Simulation summary

Compound & Symmetry & Case & Functional & Remark & Result & experimental value \\
\hline
V$_{8}$Fe$_{13}$Mg$_{3}$O$_{32}$ & C2/m, no. 12 & - & r2SCAN & - & energy of formation -2.16 eV/atom & - \\
Sn$_{29}$Si$_{5}$ & F-43m, no. 216 & - & r2SCAN & - & volume 37.5 Å³/atom & - \\
SnPb$_{2}$CaTe$_{2}$Se$_{2}$ & P4/mmm, no. 123 & start: HSE06 & G₀W₀@HSE06 with spin-orbit coupling & - & margin of the class by G0W0 0.26 eV; inversion energy by G0W0 (negative if inverted) -0.55 eV; lasting inversion energy by G0W0 -0.26 eV & - \\
CuRh$_{2}$Mo & P2/m, no. 10 & - & r2SCAN & - & net moment 0.00 μB/atom & - \\
SnCa$_{2}$S$_{4}$ & Fd-3m, no. 227 & - & DD-r2SCANH with spin-orbit coupling & - & calculated band gap 1.97 eV & SnCa2S4 (orthorhombic): band gap 2.32 eV \\
V$_{6}$Sr$_{8}$O$_{19}$ & C2, no. 5 & - & a test of r2SCAN+U's magnetic order (no splitting calculated) & not an altermagnet & mean altermagnetic splitting in HSE06 0.000 eV & - \\
GeIr2O6 & Pnnm & - & r2SCAN & - & energy of formation -1.17 eV/atom & - \\
Pt$_{3}$W (213) & I4/mmm, no. 139 & - & r2SCAN & - & surface energy 2.35 J/m2 & - \\
Zn2MoSiN4 & P1 & - & r2SCAN & - & net moment 0.00 μB/atom & - \\
FeTiAs$_{2}$ & P-3m1, no. 164 & - & r2SCAN & - & net moment 0.00 μB/atom & - \\
trizinc diborate & R-3c, no. 167 & - & r2SCAN & - & energy of formation -2.00 eV/atom & - \\
Mn$_{2}$Rb$_{7}$I$_{11}$ & C2, no. 5 & - & r2SCAN+U+rVV10 & - & volume 46.5 Å³/atom & - \\
K4FeTe3 & P21/m & - & r2SCAN & - & largest atomic moment 3.32 μB; magnetisation 0.00 T; lead of parallel spins over the best other order -5 meV per magnetic atom & - \\
Fe$_{3}$VScLu (10-12) & P6$_{3}$mc, no. 186 & - & r2SCAN & - & surface energy 1.98 J/m2 & - \\
Sr3Cu2O4 & P4/mmm & - & r2SCAN & - & energy of formation -2.01 eV/atom & - \\
ordered CdTe$_{0.25}$Se$_{0.75}$ & R3m, no. 160 & - & HSE06 & - & calculated band gap 0.91 eV & - \\